DFT results

We ran HSE06 on Ti substituting for Hf complexed with an interstitial Li atom in baddeleyite-type hafnium oxide (charge -1, spin 1, about C1 symmetry, nucleus: Ti with 7 O at 2.09 to 2.38 Å and 1 Li at 2.31 Å, part of the defect and with the most spin) and found that its Voronoi spin population of the atom is 1.584 electrons, its s-orbital spin population in the atom's PAW sphere is 0.008 electrons, its p-projected spin magnetization within the atom's PAW sphere is 0.013 electrons and its d-projected spin magnetization within the atom's PAW sphere is 1.506 electrons.

When Hf substituting for Y complexed with an interstitial H atom in bixbyite yttrium oxide (charge -1, spin 1/2, on the Y site with 6 O at a mean 2.28 Å, about C1 symmetry, nucleus: Y with 6 O at 2.23 to 2.45 Å, with the most spin) is calculated with HSE06, the Voronoi spin population of the atom is 0.168 electrons, the s-orbital spin population in the atom's PAW sphere is 0.008 electrons, the p-projected spin magnetization within the atom's PAW sphere is 0.028 electrons, the d-projected spin magnetization within the atom's PAW sphere is 0.072 electrons and the atomic f spin population ρf (PAW sphere) is 0.005 electrons.

When Al on Si's site next to interstitial F in 4H-SiC (P63mc) (4H polytype, charge -1, spin 1/2, on the hexagonal site of Si, about C1 symmetry, nucleus: Si with 1 F at 1.83 Å and 4 C at 1.90 to 1.93 Å, 1.9 Å from the atom with the most spin) is calculated with r2SCAN on HSE06 geometries (remark: this charge is never the stable one), the Voronoi spin population of the atom is -0.009 electrons.

We ran r2SCAN on HSE06 geometries on Si substituting for Ga complexed with a Ga-site vacancy in zinc-blende gallium phosphide (F-43m) (charge +1, spin 3/2, about Cs symmetry, nucleus: Si with 4 P at 2.26 to 2.29 Å, part of the defect, 5.97 Å from the atom with the most spin) (remark: the ground state is unsure) and found that its Voronoi spin population of the atom is 0.016 electrons.

When N substituting for P complexed with a P-site vacancy in zinc-blende indium phosphide (charge 0, spin 1/2, about C1 symmetry, nucleus: P with 4 In at 2.54 to 2.63 Å, 6.3 Å from the atom with the most spin) is calculated with HSE06 (remark: this charge is never the stable one), the Voronoi spin population of the atom is 0.011 electrons, the s-orbital spin population in the atom's PAW sphere is 0.003 electrons and the p-projected spin magnetization within the atom's PAW sphere is 0.004 electrons.

When Pd substituting for Sn in tetragonal rutile tin dioxide (charge +1, spin 1/2, about C2v symmetry, nucleus: Sn with 6 O at 2.06 to 2.07 Å, 3.71 Å from the atom with the most spin, mean of 2 alike) is calculated with r2SCAN on HSE06 geometries, the Voronoi spin population of the atom is 0.000 electrons.

When Cu substituting for Hf in hafnon (hafnium silicate) (charge +1, spin 2, about C1 symmetry, nucleus: Cu with 5 O at 1.93 to 2.06 Å, part of the defect and with the most spin) is calculated with DD-PBE0 on HSE06 geometries (remark: a lower, rearranged state exists), the Voronoi spin population of the atom is 1.084 electrons.

When P substituting for Si complexed with an O-site vacancy in zircon-type ZrSiO4 (charge 0, spin 1/2, about Cs symmetry, nucleus: Si with 4 O at 1.63 Å, 3.62 Å from the atom with the most spin) is calculated with DD-PBE0 on HSE06 geometries, the Voronoi spin population of the atom is 0.006 electrons.

When an In substitutional complexed with an interstitial Ni atom in diamond cubic silicon (charge 0, spin 1/2, about Cs symmetry, nucleus: Si with 4 Si at 2.33 to 2.45 Å and 1 Ni at 2.37 Å, 2.37 Å from the atom with the most spin, mean of 2 alike) is calculated with DD-PBE0 on HSE06 geometries, the Voronoi spin population of the atom is 0.007 electrons.

When Si on As's site next to a vacancy of Ga in zinc-blende GaAs (F-43m) (charge -1, spin 1/2, about Cs symmetry, nucleus: Ga with 4 As at 2.45 to 2.47 Å, 2.46 Å from the atom with the most spin) is calculated with PBEsol on HSE06 geometries (remark: this charge is never the stable one; not a gapped ground state in this method), the Voronoi spin population of the atom is 0.011 electrons.

We ran DD-PBE0 on HSE06 geometries on Au on Mg's site in MgO (Fm-3m) (charge +2, spin 1/2, about D4h symmetry, nucleus: Au with 6 O at 2.02 to 2.21 Å, part of the defect and with the most spin) and found that its Voronoi spin population of the atom is 0.391 electrons.

When a Se substitutional in carbon (C) (Fd-3m) (charge -1, spin 1/2, about Cs symmetry, nucleus: Se with 4 C at 1.84 to 1.87 Å, part of the defect and with the most spin) is calculated with PBEsol on HSE06 geometries (remark: this charge is never the stable one; probably depends on the cell's size), the Voronoi spin population of the atom is 0.165 electrons.

We ran HSE06 on Hf substituting for La complexed with Y substituting for La in A-lanthanum oxide (charge 0, spin 1/2, about C1 symmetry, nucleus: La with 7 O at 2.34 to 2.67 Å, 6.59 Å from the atom with the most spin) and found that its Voronoi spin population of the atom is 0.005 electrons, its d-projected spin magnetization within the atom's PAW sphere is 0.003 electrons and its atomic f spin population ρf (PAW sphere) is 0.001 electrons.

When a Bi substitutional complexed with a P substitutional in diamond-cubic germanium (at the measured lattice, charge +1, spin 1/2, about Cs symmetry, nucleus: Bi with 3 Ge at 2.70 Å and 1 P at 2.76 Å, part of the defect, 2.76 Å from the atom with the most spin) is calculated with r2SCAN on HSE06 geometries (remark: this charge is never the stable one), the Voronoi spin population of the atom is 0.108 electrons.

When S substituting for O complexed with an interstitial H atom in alpha-quartz silica (charge 0, spin 1/2, about C1 symmetry, nucleus: Si with 3 O at 1.60 to 1.61 Å and 1 S at 2.08 Å, 2.91 Å from the atom with the most spin) is calculated with PBEsol on HSE06 geometries (remark: this charge is never the stable one), the Voronoi spin population of the atom is 0.011 electrons.

When Fe substituting for Ga complexed with Li substituting for Ga in hexagonal gallium nitride (charge 0, spin 5/2, about C1 symmetry, nucleus: Fe with 4 N at 1.85 to 1.95 Å, part of the defect and with the most spin) is calculated with DD-PBE0 on HSE06 geometries (remark: the ground state is unsure; may be spin-contaminated), the Voronoi spin population of the atom is 3.684 electrons.

We ran PBEsol on HSE06 geometries on La on Hf's site next to Ta on Hf's site in HfZrO4 (Pc) (polar orthorhombic phase, Hf and Zr in alternate (001) planes, charge -1, spin 1/2, about C1 symmetry, nucleus: Zr with 7 O at 2.04 to 2.26 Å, 3.45 Å from the atom with the most spin) and found that its Voronoi spin population of the atom is 0.028 electrons.

When Cr on Al's site in alpha-Al2O3 (R-3c) (charge +1, spin 1, about C1 symmetry, nucleus: Cr with 6 O at 1.84 to 1.96 Å, part of the defect and with the most spin) is calculated with DD-PBE0 on HSE06 geometries, the Voronoi spin population of the atom is 1.959 electrons.

We ran HSE06 on C substituting for Si complexed with Ti substituting for Si in β-silicon nitride (charge -1, spin 1/2, about Cs symmetry, nucleus: Ti with 5 N at 1.93 to 2.42 Å, part of the defect and with the most spin) and found that its Voronoi spin population of the atom is 0.870 electrons, its s-orbital spin population in the atom's PAW sphere is 0.007 electrons, its p-projected spin magnetization within the atom's PAW sphere is 0.007 electrons and its d-projected spin magnetization within the atom's PAW sphere is 0.823 electrons.